Relaxed structures from a DFT study of these cases:
- Cu on Ga's site with added H near the interface of amorphous SiO2 on amorphous InGaZnO4
- Cu on Ga's site near the interface of amorphous SiO2 on amorphous InGaZnO4

They can include metastable forms and reference structures, such as a clean host or a free molecule. Learned potentials proposed many of the starting structures, and made any amorphous part.

A periodic cell (Ga20In20O150Si35Zn20), relaxed in r2SCAN:
245
Lattice="11 0 0 0 11 0 0 0 26.3236" pbc="T T T"
Si 9.317 10.086 0.081
O 4.747 10.295 0.111
O 7.624 9.976 0.172
O 9.763 0.567 0.356
O 6.726 1.902 0.379
O 1.591 7.493 0.522
Zn 8.849 2.156 0.629
O 4.649 3.775 0.562
Zn 0.499 5.795 0.556
Ga 6.294 0.175 0.725
O 2.188 2.517 0.724
O 2.092 10.432 0.82
In 5.442 5.802 0.915
O 9.597 6.033 0.975
O 6.71 7.451 1.152
O 10.025 9.081 1.168
In 8.71 7.577 1.908
Ga 0.977 8.783 1.887
Zn 3.037 3.909 1.974
In 1.937 1.05 2.204
O 9.071 3.249 2.174
O 1.124 4.774 2.17
O 6.107 10.827 2.494
O 4.373 5.449 2.686
Zn 4.653 9.434 2.671
O 2.738 8.513 2.846
Ga 10.706 3.685 2.851
O 6.057 2.906 3.109
O 10.994 7.537 3.058
O 0.787 10.3 3.155
O 0.481 2.079 3.296
O 3.57 10.99 3.315
O 3.188 2.576 3.438
Zn 7.942 2.563 3.552
Zn 3.729 7.043 3.711
O 8.197 8.553 3.677
Ga 5.638 4.555 3.787
Zn 7.466 10.32 3.839
Zn 0.853 5.967 3.865
In 5.108 1.279 3.986
O 7.094 5.652 4.044
O 8.61 0.818 4.246
O 5.181 8.286 4.214
Ga 2.311 9.917 4.167
O 10.365 4.676 4.422
In 10.69 0.648 4.615
Zn 6.867 7.452 4.827
In 9.999 8.209 4.776
O 2.471 6.229 4.936
Ga 2.642 2.251 5.184
O 6.225 10.935 5.274
O 1.824 0.599 5.414
O 4.834 4.625 5.449
O 7.38 3.066 5.455
In 8.285 4.968 5.713
O 2.818 9.106 5.722
O 10.59 9.887 5.753
O 4.346 1.944 5.92
Zn 5.058 9.465 5.918
O 8.66 7.042 5.963
Zn 10.967 3.815 6.101
O 0.284 7.112 6.089
O 10.232 1.992 6.172
O 1.945 3.642 6.215
Ga 3.224 5.037 6.254
In 7.937 1.222 6.402
Ga 1.985 7.623 6.463
Ga 5.659 3.436 6.677
O 6.231 8.034 6.838
O 9.758 4.849 7.303
In 2.152 10.567 7.293
O 3.189 6.521 7.401
O 6.86 4.71 7.473
Ga 10.054 6.734 7.459
O 6.233 1.915 7.649
Zn 10.127 9.842 7.627
O 8.246 10.527 7.59
O 4.37 10.205 7.689
Ga 4.682 1.018 7.834
O 4.046 4.046 7.915
Ga 7.543 8.832 7.889
Zn 10.715 1.821 8.04
Zn 5.021 7.109 7.975
O 1.591 8.685 8.12
O 2.873 1.362 8.208
O 0.41 0.06 8.443
O 8.77 2.188 8.374
O 9.249 8.178 8.378
Ga 2.52 3.13 8.518
Ga 7.763 3.705 8.74
O 0.707 3.327 8.783
O 0.349 6.279 8.808
Ga 10.651 4.72 9.422
In 2.162 7.089 9.449
O 4.197 7.728 9.569
O 6.772 8.959 9.571
Zn 8.784 0.906 9.779
Zn 4.788 4.378 9.833
O 4.869 0.741 9.948
O 8.826 4.766 9.88
O 6.436 3.313 9.975
In 4.767 9.639 9.956
Zn 0.842 9.711 9.973
O 3.153 3.094 10.332
O 6.029 5.958 10.517
O 3.213 5.66 10.604
O 10.045 10.368 10.649
Ga 6.232 1.706 10.774
O 2.699 10.131 10.776
In 8.332 9.11 10.92
In 2.961 1.153 11.014
O 7.458 0.389 11.073
Ga 7.711 5.66 11.135
O 1.175 8.07 11.12
O 9.58 2.111 11.178
O 0.235 4.864 11.261
Ga 4.6 6.694 11.429
Zn 2.123 4.286 11.486
O 8.803 7.111 11.626
Ga 10.552 0.753 11.915
O 1.152 1.618 11.98
O 4.653 8.523 12.033
O 5.575 2.323 12.368
In 9.745 3.753 12.371
In 0.102 6.786 12.372
O 7.792 4.524 12.58
In 2.58 8.93 12.757
O 7.482 9.301 12.809
Zn 7.747 0.317 13.134
O 3.402 1.04 13.134
O 4.479 5.762 13.067
O 2.346 4.185 13.426
O 2.086 6.847 13.379
O 9.76 10.935 13.373
Ga 5.684 9.096 13.549
O 5.793 10.998 13.534
Si 4.93 1.372 13.573
Zn 8.374 7.735 13.591
O 10.25 8.283 13.636
O 10.193 5.42 13.702
O 1.175 10.092 13.722
Si 3.076 5.613 13.877
In 1.759 2.175 13.981
O 10.613 2.6 13.984
In 6.474 3.674 14
O 8.031 2.06 14.138
Si 10.658 9.77 14.133
O 6.499 7.619 14.407
O 3.982 9.156 14.521
O 5.077 2.349 14.811
Si 9.353 2.432 15.015
Si 9.683 5.381 15.234
O 6.288 5.096 15.411
O 8.526 6.53 15.411
O 3.301 5.644 15.486
O 9.035 3.934 15.581
Si 6.853 6.552 15.585
O 10.215 9.884 15.695
O 1.969 2.048 15.953
Si 3.98 9.677 16.073
O 9.731 1.43 16.208
O 10.94 5.656 16.178
O 5.319 10.57 16.247
O 2.671 10.537 16.447
O 7.829 10.709 16.583
Si 9.428 10.901 16.672
O 4.347 3.74 17.023
Si 3.486 5.085 16.995
O 6.493 7.198 17.018
Si 2.391 1.017 17.093
O 4.142 8.466 17.119
Si 6.425 0.166 17.251
O 6.255 1.773 17.373
O 1.999 4.852 17.624
Si 0.504 5.452 17.666
O 3.72 1.42 17.945
Si 4.902 2.522 17.898
Si 5.142 7.45 17.876
O 4.278 6.097 17.992
O 1.22 0.931 18.199
O 9.927 10.673 18.184
O 0.508 6.941 18.307
O 10.516 4.486 18.512
O 6.317 10.547 18.745
Si 10.891 0.658 19.04
O 10.022 2.002 19.301
O 5.675 8.05 19.296
O 5.288 3.075 19.38
O 2.535 8.045 19.634
Si 10.298 3.509 19.782
Si 1.083 7.333 19.75
Si 5.776 9.571 19.9
O 4.254 9.915 20.349
O 3.084 4.005 20.444
O 0.29 10.993 20.448
O 0.098 8.363 20.514
Si 4.668 3.827 20.649
O 1.25 5.98 20.605
O 0.626 3.455 20.694
O 9.076 4.053 20.717
O 5.252 5.331 20.846
Si 3.269 8.764 20.894
Si 1.728 4.534 21.113
O 6.646 9.727 21.248
Si 0.564 9.688 21.339
O 4.021 7.608 21.757
O 2.121 9.502 21.757
O 4.946 2.977 21.995
Si 5.003 6.362 22.066
Si 8.8 3.915 22.304
O 6.465 6.921 22.422
O 7.52 2.979 22.563
O 1.896 4.684 22.708
O 10.768 9.825 22.714
O 8.879 8.003 22.824
Si 6.688 10.323 22.775
O 6.016 0.794 22.869
Si 6.07 2.393 22.992
O 10.147 3.382 23.018
O 8.522 5.367 23.034
O 8.269 10.561 23.09
Si 7.84 6.844 23.221
O 4.37 5.511 23.319
Si 9.384 9.445 23.402
O 6.031 9.331 23.848
Si 2.917 5.034 23.896
O 5.726 2.863 24.509
Si 10.579 3.416 24.586
O 2.388 6.334 24.729
O 0.748 2.327 24.825
O 2.976 3.676 24.787
O 7.582 6.907 24.83
O 9.655 9.377 24.985
O 3.002 0.906 25.137
O 2.856 9.081 25.081
O 10.931 4.913 25.157
O 9.149 3.166 25.346
Si 2.256 2.354 25.433
In 8.727 5.258 25.637
Si 2.784 7.568 25.708
In 6.219 8.444 25.654
Si 3.158 10.464 25.913
Si 5.94 3.213 26.074
O 4.34 7.28 26.186
O 6.882 4.546 26.272

A periodic cell (CuGa19HIn20O150Si35Zn20, charge -3), relaxed in r2SCAN:
246
Lattice="11 0 0 0 11 0 0 0 26.3236" pbc="T T T"
O 6.856 4.572 0.004
O 7.612 9.997 0.131
Si 9.301 10.072 0.084
O 9.761 0.56 0.304
O 6.723 1.917 0.373
O 4.612 3.77 0.541
O 1.524 7.535 0.499
Zn 8.861 2.147 0.618
Zn 0.475 5.811 0.573
Ga 6.275 0.186 0.712
O 2.142 2.558 0.693
O 2.138 10.514 0.789
In 5.379 5.824 0.972
O 9.585 6.069 0.987
O 6.666 7.468 1.141
O 9.97 9.07 1.188
Ga 0.891 8.724 1.95
Zn 2.967 3.925 2.004
In 8.647 7.557 1.971
O 9.015 3.331 2.102
In 1.926 1.056 2.194
O 1.068 4.793 2.175
O 6.069 10.784 2.461
O 4.273 5.422 2.7
Zn 4.648 9.379 2.738
Ga 10.658 3.689 2.828
O 2.685 8.478 2.826
O 5.955 2.888 3.097
O 10.912 7.515 3.116
O 0.732 10.277 3.126
O 0.369 2.042 3.17
O 3.549 10.943 3.319
O 3.093 2.539 3.41
Zn 7.845 2.63 3.458
O 8.125 8.561 3.689
Ga 5.563 4.543 3.807
Zn 3.631 7.017 3.772
Zn 7.477 10.342 3.812
O 7.021 5.664 3.931
Zn 0.781 5.954 3.949
In 5.087 1.221 4.008
O 8.558 0.922 4.119
Ga 2.256 9.893 4.142
O 5.112 8.227 4.279
O 10.329 4.612 4.442
In 10.639 0.682 4.586
In 9.92 8.24 4.844
Zn 6.823 7.421 4.909
O 2.404 6.168 4.961
Ga 2.583 2.226 5.179
O 6.247 10.885 5.25
O 1.727 0.581 5.344
O 7.322 3.166 5.437
O 4.777 4.604 5.469
In 8.356 4.983 5.522
O 2.558 9.047 5.698
O 10.158 10.025 5.755
O 4.274 1.878 5.867
O 8.578 7.007 5.895
Zn 5.093 9.338 5.966
O 0.188 7.134 6.14
O 10.155 1.967 6.204
O 1.875 3.609 6.178
Zn 10.921 3.766 6.243
In 7.999 1.274 6.273
Ga 3.161 4.997 6.321
Ga 1.903 7.573 6.573
Ga 5.668 3.526 6.741
O 6.221 7.937 6.96
O 9.603 4.845 7.266
In 2.067 10.552 7.257
O 6.211 1.857 7.473
O 2.973 6.395 7.481
O 4.25 10.152 7.494
O 6.755 4.862 7.573
Ga 10.025 6.699 7.559
Ga 4.603 0.959 7.671
Zn 9.987 10.005 7.705
O 7.961 10.698 7.766
O 4.05 3.938 7.909
Ga 7.487 8.866 7.923
O 2.84 1.328 8.159
O 9.238 8.272 8.226
O 1.625 8.703 8.228
Zn 10.511 1.819 8.256
O 8.619 2.235 8.341
O 0.368 0.112 8.36
Zn 5.726 6.584 8.462
Ga 2.519 3.055 8.605
Ga 7.959 3.964 8.723
O 0.694 3.34 8.825
O 0.34 6.266 8.855
Ga 7.103 1.17 9.165
O 5.228 0.615 9.521
In 2.268 7.024 9.457
O 4.342 7.628 9.518
Ga 10.764 4.744 9.684
O 6.866 8.868 9.654
O 6.709 3.019 9.843
In 4.837 9.575 9.78
Zn 5.017 4.021 9.916
O 8.953 4.888 9.931
Zn 1.099 9.75 10.029
O 3.306 3.065 10.347
O 5.982 5.701 10.286
O 7.786 0.475 10.743
O 3.179 5.695 10.775
In 8.57 9.429 10.815
O 3.017 10.228 10.823
O 10.461 10.396 10.774
In 3.493 1.191 11.216
O 1.467 8.115 11.166
Ga 4.724 6.624 11.31
O 9.293 7.448 11.346
O 9.704 2.426 11.411
O 0.417 4.929 11.415
Cu 7.98 5.901 11.357
Zn 2.231 4.207 11.563
In 7.597 2.375 11.711
Ga 10.679 0.921 11.796
O 1.399 1.626 11.968
O 5.47 1.997 12.114
O 4.79 8.384 12.111
In 0.174 6.918 12.324
H 7.216 6.641 12.48
Zn 10.094 3.93 12.562
O 7.647 4.262 12.559
O 7.572 9.379 12.698
In 2.755 8.889 12.771
O 4.596 5.646 13.12
Zn 8.45 7.692 13.26
O 3.555 0.978 13.417
O 2.183 6.816 13.448
O 10.008 10.994 13.355
O 2.473 4.124 13.51
Zn 7.986 0.049 13.578
Si 5.126 1.399 13.608
Ga 5.825 9.105 13.551
O 10.027 5.58 13.667
O 10.302 8.304 13.728
O 5.98 0.014 13.792
O 1.369 9.99 13.838
In 6.136 4.315 13.944
Si 3.132 5.578 13.907
O 8.194 1.907 14.029
In 1.819 2.098 14.008
O 10.773 2.732 14.08
Si 10.811 9.783 14.13
O 4.117 9.124 14.574
O 5.354 2.568 14.67
O 6.842 7.954 14.658
Si 9.416 2.474 14.934
Si 9.705 5.392 15.238
O 8.99 3.952 15.503
O 3.412 5.639 15.516
O 6.319 5.456 15.584
O 10.32 9.979 15.693
O 8.718 6.566 15.763
Si 7.098 6.817 15.784
O 2.064 2.022 16.008
O 0.091 5.473 16.08
Si 4.056 9.662 16.103
O 9.743 1.513 16.209
O 5.34 10.613 16.346
O 2.74 10.498 16.533
O 7.89 10.733 16.568
Si 9.496 10.974 16.639
O 4.449 3.728 17.035
Si 3.619 5.098 17.015
Si 2.465 0.991 17.139
O 6.684 7.413 17.238
O 4.224 8.458 17.168
Si 6.502 0.166 17.282
O 6.33 1.771 17.443
Si 0.611 5.427 17.588
O 2.131 4.885 17.667
Si 4.971 2.517 17.938
O 3.784 1.426 18.009
O 4.443 6.088 18.015
Si 5.243 7.487 17.951
O 0.577 6.943 18.198
O 9.959 10.723 18.168
O 1.302 0.909 18.27
O 10.608 4.513 18.489
O 6.413 10.521 18.776
Si 10.925 0.68 19.036
O 10.077 2.039 19.283
O 5.336 3.092 19.421
O 5.646 8.063 19.431
Si 1.125 7.362 19.645
O 2.568 8.102 19.57
Si 10.342 3.548 19.75
Si 5.809 9.605 19.945
O 0.12 8.378 20.414
O 4.283 9.974 20.384
O 0.239 0.014 20.471
O 3.105 4.013 20.453
O 1.305 6.023 20.523
O 0.643 3.505 20.701
Si 4.686 3.841 20.672
O 9.095 4.077 20.662
O 5.26 5.346 20.873
Si 3.282 8.8 20.855
Si 1.751 4.588 21.086
Si 0.552 9.679 21.299
O 6.687 9.79 21.28
O 3.984 7.625 21.738
O 2.113 9.521 21.704
O 4.94 2.986 22.02
Si 4.986 6.401 22.069
Si 8.795 3.952 22.248
O 6.437 6.981 22.418
O 7.521 3.001 22.5
O 1.889 4.781 22.676
O 10.777 9.759 22.69
O 8.853 8.021 22.817
Si 6.723 10.357 22.812
O 6.048 0.826 22.919
O 8.488 5.403 22.933
Si 6.089 2.428 23.007
O 10.129 3.43 22.988
O 8.308 10.59 23.124
Si 7.815 6.86 23.212
O 4.355 5.561 23.325
Si 9.395 9.437 23.416
O 6.061 9.336 23.842
Si 2.891 5.102 23.892
O 5.77 2.931 24.508
Si 10.547 3.458 24.564
O 2.349 6.404 24.703
O 0.726 2.375 24.779
O 2.941 3.733 24.756
O 7.566 6.891 24.816
O 9.68 9.355 24.991
O 2.983 0.969 25.071
O 10.895 4.948 25.143
O 2.823 9.13 25.06
O 9.122 3.18 25.319
Si 2.229 2.403 25.412
In 8.691 5.266 25.696
Si 2.738 7.626 25.711
In 6.178 8.457 25.666
Si 3.162 10.531 25.868
Si 5.93 3.237 26.098
O 4.282 7.311 26.195
O 4.767 10.361 26.299

A periodic cell (CuGa19HIn20O150Si35Zn20, charge -3), relaxed in r2SCAN:
246
Lattice="11 0 0 0 11 0 0 0 26.3236" pbc="T T T"
O 7.653 9.933 0.117
Si 9.343 9.992 0.099
O 9.811 0.478 0.326
O 6.779 1.857 0.31
O 4.672 3.712 0.509
O 1.542 7.47 0.499
Zn 8.909 2.075 0.583
Zn 0.492 5.735 0.629
Ga 6.329 0.138 0.693
O 2.196 2.504 0.699
O 2.199 10.487 0.76
In 5.414 5.761 0.929
O 9.589 5.981 0.986
O 6.687 7.409 1.14
O 9.987 8.975 1.203
Zn 2.981 3.859 2.023
In 8.668 7.466 1.984
Ga 0.912 8.602 1.987
O 9.068 3.168 2.127
In 1.961 0.975 2.193
O 1.081 4.693 2.211
O 6.129 10.718 2.432
O 4.315 5.331 2.652
Zn 4.71 9.303 2.731
O 2.706 8.374 2.818
Ga 10.693 3.561 2.865
O 6.027 2.774 3.027
O 10.931 7.385 3.119
O 0.799 10.195 3.09
O 0.449 1.943 3.257
O 3.586 10.852 3.264
O 3.158 2.465 3.424
Zn 7.916 2.409 3.465
Ga 5.618 4.428 3.726
Zn 3.68 6.923 3.74
O 8.189 8.469 3.712
O 7.074 5.54 3.905
Zn 7.455 10.217 3.857
In 5.098 1.153 3.953
Zn 0.761 5.833 4.064
Ga 2.309 9.801 4.137
O 8.658 0.7 4.171
O 5.183 8.103 4.193
O 10.33 4.451 4.477
In 10.722 0.517 4.636
Zn 6.854 7.31 4.893
In 9.961 8.105 4.872
O 2.481 6.056 4.955
Ga 2.641 2.165 5.199
O 6.152 10.78 5.188
O 1.858 0.491 5.335
O 7.368 2.901 5.359
O 4.833 4.475 5.385
In 8.303 4.824 5.557
O 2.8 8.924 5.644
O 10.812 9.728 5.734
O 4.367 1.849 5.869
O 8.604 6.875 5.876
Zn 5.034 9.283 5.945
O 0.277 6.869 6.064
O 1.909 3.541 6.209
In 8.058 1.127 6.346
O 10.228 1.762 6.292
Zn 10.931 3.583 6.255
Ga 3.272 4.904 6.311
Ga 2.004 7.445 6.475
Ga 5.705 3.298 6.61
O 6.201 7.895 6.88
O 9.632 4.676 7.249
O 8.332 10.264 7.184
In 2.083 10.409 7.23
O 6.887 4.58 7.312
O 3.268 6.393 7.425
O 6.241 1.648 7.537
Ga 10.117 6.503 7.532
Zn 10.192 9.662 7.626
O 4.255 10.115 7.566
Ga 4.545 0.916 7.701
O 4.052 3.803 7.824
Ga 7.572 8.703 7.845
O 1.556 8.514 8.008
O 2.762 1.284 8.066
Zn 5.203 6.783 8.178
O 9.286 8.01 8.249
Zn 10.473 1.598 8.356
O 8.582 2.086 8.418
O 0.409 10.91 8.439
Ga 2.435 3.003 8.53
Ga 8.021 3.935 8.634
O 0.485 6.058 8.775
O 0.611 3.185 8.869
Ga 6.912 1.374 9.363
In 2.207 7.124 9.483
O 6.91 9.223 9.498
O 5.058 0.778 9.638
O 4.231 7.858 9.566
Zn 4.92 4.123 9.693
Ga 10.756 4.648 9.718
O 5.841 5.799 9.743
O 6.676 3.183 9.84
O 8.947 4.938 9.845
In 4.833 9.729 9.939
Zn 1.014 10.004 10.173
O 3.215 3.18 10.274
O 3.244 5.86 10.784
O 2.876 10.395 10.845
O 10.321 10.63 10.829
O 7.649 0.67 10.895
In 8.48 9.605 10.854
Cu 7.685 6.094 11.033
O 1.328 8.254 11.11
In 3.406 1.35 11.248
Ga 4.893 6.755 11.167
O 0.409 5.053 11.418
O 9.641 2.636 11.466
Zn 2.27 4.393 11.539
O 9.106 7.565 11.459
In 7.54 2.675 11.784
H 6.517 6.949 11.768
Ga 10.588 1.12 11.89
O 1.32 1.788 12.009
O 4.723 8.707 12.052
O 5.415 2.193 12.154
In 0.068 7.051 12.304
Zn 10.142 4.09 12.625
O 7.477 4.577 12.558
In 2.696 9.005 12.741
O 7.513 9.551 12.736
O 4.524 5.813 13.164
Zn 8.422 7.879 13.303
O 9.945 0.162 13.428
O 3.499 1.125 13.423
O 2.097 6.968 13.434
Zn 7.906 0.257 13.546
O 2.401 4.28 13.498
Ga 5.76 9.259 13.536
Si 5.067 1.556 13.629
O 9.969 5.726 13.698
O 10.281 8.462 13.734
O 5.917 0.173 13.836
O 1.332 10.145 13.797
Si 3.061 5.739 13.906
O 8.14 2.11 14.029
In 1.787 2.265 14.036
In 5.992 4.474 13.96
O 10.73 2.863 14.126
Si 10.787 9.936 14.146
O 6.782 7.875 14.453
O 4.094 9.195 14.592
O 5.269 2.706 14.714
Si 9.363 2.618 14.972
Si 9.659 5.536 15.275
O 3.324 5.761 15.525
O 8.967 4.093 15.561
O 6.287 5.509 15.665
Si 7.027 6.9 15.74
O 10.346 10.107 15.723
O 8.657 6.705 15.79
O 2.004 2.174 16.038
O 0.049 5.625 16.11
Si 3.998 9.751 16.111
O 9.663 1.625 16.227
O 5.329 10.62 16.39
O 2.705 10.647 16.471
O 7.874 10.786 16.576
Si 9.472 0.075 16.654
O 4.413 3.825 17.028
Si 3.581 5.192 17.006
Si 2.432 1.114 17.133
O 6.547 7.657 17.091
O 4.055 8.562 17.209
Si 6.488 0.226 17.293
O 6.305 1.835 17.39
Si 0.59 5.515 17.608
O 2.105 4.959 17.678
Si 4.963 2.603 17.897
Si 5.156 7.614 17.908
O 3.767 1.521 17.991
O 4.424 6.183 17.991
O 9.935 10.812 18.183
O 1.287 0.991 18.278
O 0.585 7.015 18.255
O 10.59 4.582 18.495
O 6.416 10.632 18.811
Si 10.919 0.744 19.057
O 10.065 2.098 19.316
O 5.371 3.161 19.376
O 5.636 8.147 19.382
O 2.603 8.15 19.628
Si 1.163 7.405 19.695
Si 10.349 3.611 19.755
Si 5.83 9.665 19.95
O 3.132 4.005 20.442
O 4.318 10.03 20.442
O 0.258 0.05 20.475
O 0.156 8.41 20.47
Si 4.72 3.872 20.646
O 1.364 6.056 20.555
O 0.666 3.545 20.679
O 9.127 4.152 20.696
O 5.25 5.391 20.855
Si 3.319 8.852 20.909
Si 1.79 4.6 21.082
Si 0.581 9.73 21.326
O 6.738 9.774 21.276
O 2.142 9.581 21.744
O 4.035 7.675 21.781
O 5.014 2.999 21.975
Si 5.013 6.42 22.078
Si 8.845 3.946 22.275
O 6.489 6.949 22.412
O 7.586 2.969 22.491
O 1.933 4.749 22.676
O 10.792 9.806 22.709
O 8.903 7.996 22.82
Si 6.745 10.332 22.815
O 6.078 0.808 22.887
Si 6.138 2.411 22.971
O 10.19 3.415 22.989
O 8.524 5.372 23.025
Si 7.853 6.851 23.231
O 8.321 10.556 23.171
O 4.391 5.558 23.325
Si 9.429 9.417 23.434
O 6.067 9.307 23.832
Si 2.931 5.075 23.893
O 5.812 2.913 24.469
Si 10.609 3.416 24.567
O 2.379 6.371 24.699
O 0.786 2.332 24.781
O 2.987 3.706 24.758
O 7.592 6.895 24.831
O 9.733 9.29 25.001
O 3.056 0.941 25.055
O 2.862 9.084 25.055
O 10.947 4.903 25.161
O 9.178 3.128 25.308
Si 2.292 2.365 25.414
In 8.737 5.23 25.648
Si 2.76 7.585 25.715
In 6.195 8.428 25.668
Si 3.216 10.494 25.848
Si 5.988 3.189 26.06
O 4.308 7.267 26.199
O 6.912 4.526 26.295
O 4.824 10.306 26.273

A periodic cell (CuGa19HIn20O150Si35Zn20, charge -1), relaxed in r2SCAN:
246
Lattice="11 0 0 0 11 0 0 0 26.3236" pbc="T T T"
Si 9.322 10.073 0.096
O 4.761 10.298 0.06
O 7.63 9.969 0.154
O 9.763 0.551 0.408
O 6.73 1.894 0.389
O 1.548 7.478 0.514
Zn 8.844 2.145 0.639
O 4.647 3.755 0.572
Zn 0.464 5.777 0.6
Ga 6.295 0.161 0.725
O 2.175 2.508 0.726
O 2.104 10.444 0.792
In 5.423 5.798 0.952
O 9.559 6.023 0.995
O 6.676 7.458 1.155
O 10.008 9.039 1.167
In 8.668 7.565 1.934
Ga 0.92 8.715 1.916
Zn 2.999 3.884 1.993
In 1.905 1.007 2.196
O 9.04 3.23 2.204
O 1.072 4.736 2.203
O 6.09 10.792 2.481
O 4.309 5.394 2.683
Zn 4.647 9.386 2.691
O 2.692 8.455 2.824
Ga 10.691 3.617 2.874
O 10.94 7.474 3.087
O 0.749 10.26 3.121
O 6.018 2.843 3.152
O 0.447 2.012 3.308
O 3.527 10.928 3.282
O 3.154 2.537 3.446
Zn 7.876 2.492 3.532
Zn 3.661 6.994 3.722
O 8.188 8.573 3.678
Ga 5.576 4.506 3.789
O 7.04 5.623 3.89
Zn 0.786 5.914 3.944
Zn 7.413 10.303 3.9
In 5.041 1.211 3.996
Ga 2.261 9.857 4.143
O 5.15 8.194 4.18
O 8.582 0.822 4.27
O 10.363 4.537 4.496
In 10.676 0.609 4.669
Zn 6.844 7.412 4.829
In 9.974 8.186 4.823
O 2.437 6.139 4.935
Ga 2.603 2.226 5.192
O 6.106 10.86 5.242
O 1.817 0.564 5.375
In 8.399 4.956 5.407
O 4.804 4.585 5.455
O 7.325 3.136 5.554
O 2.748 9.01 5.672
O 10.743 9.814 5.74
O 8.592 6.98 5.837
O 4.31 1.919 5.93
Zn 5.007 9.315 5.924
O 0.243 6.981 6.097
O 1.885 3.587 6.24
O 10.18 1.865 6.314
Zn 10.899 3.672 6.338
Ga 3.186 4.971 6.279
In 8.005 1.263 6.41
Ga 1.964 7.528 6.481
Ga 5.665 3.464 6.732
O 6.195 7.926 6.836
O 8.249 10.38 7.236
In 2.074 10.489 7.239
O 9.482 4.772 7.253
O 3.225 6.449 7.39
Ga 10.078 6.589 7.539
O 6.197 1.796 7.617
Zn 10.11 9.799 7.606
O 4.274 10.128 7.585
Ga 4.576 0.941 7.703
O 6.59 4.882 7.652
Ga 7.549 8.754 7.791
O 4.011 3.928 7.911
Zn 5.331 6.568 8.019
O 1.621 8.592 8.11
O 2.815 1.283 8.213
O 9.267 8.106 8.237
Zn 10.439 1.657 8.365
O 0.394 10.98 8.401
O 8.545 2.157 8.453
Ga 2.444 3.041 8.519
Ga 7.981 4.038 8.669
O 0.454 6.081 8.736
O 0.618 3.233 8.787
In 2.262 7.029 9.403
Ga 6.916 1.389 9.469
O 4.439 7.565 9.493
O 6.914 9.166 9.48
O 5.123 0.672 9.697
Ga 10.767 4.657 9.7
Zn 4.908 4.082 9.834
In 4.832 9.558 9.76
O 6.684 3.205 9.9
O 8.98 4.868 9.935
Zn 1.007 9.762 10.021
O 3.229 3.081 10.293
O 5.912 5.633 10.601
O 3.19 5.706 10.688
O 2.925 10.168 10.716
O 10.359 10.466 10.73
In 8.515 9.484 10.788
O 7.76 0.677 10.972
In 3.271 1.157 11.014
O 1.433 8.122 11.107
H 6.476 5.192 11.3
O 9.797 2.585 11.421
O 0.516 5 11.357
Ga 4.613 6.686 11.378
O 9.33 7.581 11.386
Zn 2.313 4.246 11.566
Ga 10.594 0.962 11.784
In 7.757 2.801 11.776
Cu 8.337 6.095 11.775
O 1.323 1.629 11.928
O 4.725 8.463 12.051
O 5.696 2.452 12.315
In 0.178 6.963 12.335
O 7.382 4.699 12.548
O 7.503 9.384 12.635
Zn 10.576 3.887 12.652
In 2.691 8.973 12.751
O 3.613 1.081 13.111
O 4.474 5.71 13.145
Zn 7.88 0.247 13.203
O 9.899 0.04 13.306
Zn 8.491 7.887 13.431
Si 5.14 1.516 13.539
O 2.368 4.169 13.51
O 2.128 6.898 13.451
Ga 5.771 9.183 13.51
O 5.951 0.101 13.639
O 10.209 5.542 13.665
O 10.372 8.389 13.748
O 1.331 10.199 13.752
O 8.188 2.087 13.906
Si 3.024 5.626 13.945
In 1.87 2 13.976
In 5.904 4.244 13.96
O 10.822 2.648 14.136
Si 10.785 9.906 14.115
O 6.711 7.873 14.497
O 4.07 9.222 14.509
O 5.141 2.512 14.792
Si 9.394 2.521 14.916
Si 9.723 5.443 15.205
O 9.017 4.011 15.463
O 3.328 5.652 15.538
O 8.656 6.63 15.531
O 6.286 5.394 15.558
Si 7.015 6.786 15.676
O 10.334 10.094 15.674
O 2.125 2.036 15.952
O 0.027 5.585 16.144
Si 4.037 9.7 16.073
O 9.598 1.565 16.202
O 5.342 10.623 16.286
O 2.719 10.523 16.508
Si 9.447 0.018 16.645
O 7.862 10.7 16.589
Si 3.56 5.116 17.046
Si 2.466 1.02 17.121
O 4.401 3.757 17.07
O 6.642 7.422 17.119
O 4.199 8.467 17.097
Si 6.474 0.182 17.27
O 6.312 1.791 17.405
Si 0.559 5.463 17.646
O 2.076 4.905 17.696
Si 4.96 2.531 17.932
Si 5.225 7.51 17.895
O 3.781 1.427 18.001
O 4.409 6.125 17.999
O 1.264 0.996 18.204
O 9.951 10.765 18.158
O 0.539 6.965 18.274
O 10.563 4.522 18.52
O 6.351 10.566 18.77
Si 10.928 0.71 19.029
O 10.057 2.044 19.326
O 5.342 3.085 19.418
O 5.657 8.088 19.361
O 2.56 8.093 19.617
Si 1.113 7.364 19.715
Si 10.328 3.555 19.787
Si 5.793 9.614 19.931
O 0.321 0.013 20.427
O 3.112 4.02 20.442
O 4.273 9.961 20.399
O 0.113 8.382 20.482
O 1.3 6.022 20.587
O 0.646 3.501 20.713
Si 4.693 3.841 20.667
O 9.099 4.097 20.721
O 5.272 5.345 20.873
Si 3.284 8.79 20.896
Si 1.761 4.573 21.103
Si 0.572 9.704 21.316
O 6.675 9.768 21.273
O 4.017 7.62 21.762
O 2.121 9.508 21.758
O 4.946 2.993 22.022
Si 5.01 6.386 22.08
Si 8.807 3.941 22.302
O 6.471 6.953 22.428
O 7.526 3 22.55
O 1.924 4.717 22.699
O 10.759 9.846 22.682
O 8.886 8.021 22.848
Si 6.697 10.343 22.803
O 6.027 0.815 22.901
Si 6.083 2.415 23.006
O 10.144 3.4 23.029
O 8.52 5.386 23.044
O 8.274 10.581 23.137
Si 7.84 6.865 23.236
O 4.387 5.537 23.342
Si 9.399 9.465 23.413
Si 2.93 5.05 23.903
O 6.029 9.336 23.853
O 5.755 2.891 24.521
Si 10.573 3.423 24.598
O 2.38 6.341 24.729
O 0.747 2.337 24.827
O 2.975 3.686 24.788
O 7.573 6.917 24.842
O 9.706 9.405 24.989
O 3.008 0.919 25.116
O 2.849 9.075 25.078
O 10.916 4.918 25.177
Si 2.258 2.36 25.434
O 9.145 3.16 25.359
In 8.711 5.26 25.646
Si 2.76 7.569 25.721
In 6.185 8.446 25.662
Si 3.163 10.471 25.894
Si 5.947 3.213 26.094
O 4.31 7.274 26.215
O 6.881 4.548 26.312
